Computed values

Task: estimate the scalar-relativistic PBE0 result for an isolated system of one neutral magnesium atom and one neutral barium atom (lowest-lying state found, classical elastic scattering, repulsive part of the interaction, vs. relative kinetic energy) (remark: not checked against measurements).
Answer: diffusion cross section at 100 eV 4.39 Å², diffusion cross section at 300 eV 2.40 Å², diffusion cross section at 1000 eV 1.19 Å² and diffusion cross section at 3000 eV 0.557 Å²

Task: estimate the PBEsol result for Cu_Al at the Σ5 (210)[001] STGB in L1₂ Al3Sc (1.12 nm² per solute atom) (remark: not checked against measurements).
Answer: solute-induced change in the work of separation per solute atom in the Rice-Wang model, solute staying where cleavage leaves it (negative = embrittling) 0.83 eV

Task: estimate the TASK on r²SCAN+rVV10 geometries result for a hexagonal wurtzite Al0.67Sc0.33N(0001) slab between the Ti-terminated (111) surfaces of two TiN electrodes shorted together (8 cation planes thick, ordered alloy with zigzag chains of the rarer cation, rock-salt TiN strained to fit the film, single domain, with 1/3 N added for each outermost cation at its top interface, polarized toward the top interface) (remark: not checked against measurements; the electrode is strained by up to 5.6%).
Answer: out-of-plane electric field E_film (negative if opposed to the polarization P) 6.2 MV/cm

Task: estimate the HSE06-D3(BJ)//r²SCAN+rVV10 result for the reaction Si-H* + MoOCl4 → Si-MoOCl3* + HCl (ligand exchange on a hydrogen-ended surface) on H-covered Si(100)-(2×1) at 1 ML (one H per dimer atom) (surface cell area 1.18 nm²) (remark: not checked against measurements).
Answer: overall reaction energy, from separated reactants to separated products -0.42 eV, energy of reaction from isolated reactants to isolated products, at the best site identified -0.39 eV, reaction energy from separated reactants to adsorbed products, before desorption -0.54 eV and product desorption energy 0.12 eV